{"compound": "Sc4AsSe3", "space_group": "No. 139", "method": "DFT-r2SCAN", "G-modulus [GPa]": 51.5, "Young's modulus [GPa]": 129, "Poisson's ratio": 0.25, "calculated density [g/cm^3]": 5.00, "bulk modulus [GPa]": 87.6, "Ranganathan–Ostoja-Starzewski anisotropy index": 0.99}
{"compound": "ScZr4N4", "space_group": "I4/m", "method": "DFT-r2SCAN", "mean Sc Bader volume [Å^3]": 11.4, "mean Zr Bader volume [Å^3]": 14.2, "mean N Bader volume [Å^3]": 13.1}